DFT results

Task: estimate the MS0 result for a neutral Al vacancy defect (next to 4 Al, 6 Co and 4 Cu) in tetragonal Co3CuAl2 [P4mm, No. 99] (24-atom supercell, referenced to the pure elements) (remark: doubtful: it includes the strain energy of another functional's geometry).
Answer: formation energy 1.99 eV

Q: What does PET-OMat-S (machine-learned potential) give for a neutral Se antisite on the S site (site 2 of 2) in monoclinic Pb7S3Se4 [C2/m, No. 12] (42-atom supercell, referenced to the pure elements)?
A: The formation energy is -0.01 eV.